DFT results

Q: What does r2SCAN+rVV10 give for LiIrS2 (R-3m)?
A: The net magnetization is 0.0 μ_B/atom.

Q: What does r²SCAN give for Li2ZnCl4 (I-42m)?
A: The net magnetization is 0.0 μ_B/atom.

Q: What does r2SCAN+rVV10 give for BaPdSnBi (Cmcm)?
A: The net magnetization is 0.0 μ_B/atom.

Task: estimate the r²SCAN result for Li2Mg2HgCd5 (R-3m).
Answer: net magnetization 0.0 μ_B/atom

Q: What does r²SCAN give for Pd3Bi2Te2 (P-3m1)?
A: The net magnetization is 0.0 μ_B/atom.

Q: What does r²SCAN give for LiMgIn2 (P4/mmm)?
A: The net magnetization is 0.0 μ_B/atom.

Task: estimate the r2SCAN+rVV10 result for Sc2RhH2 (I4/mmm).
Answer: net magnetization 0.0 μ_B/atom

Q: What does r²SCAN give for Ba2ZrS4 (I4/mmm)?
A: The net magnetization is 0.0 μ_B/atom.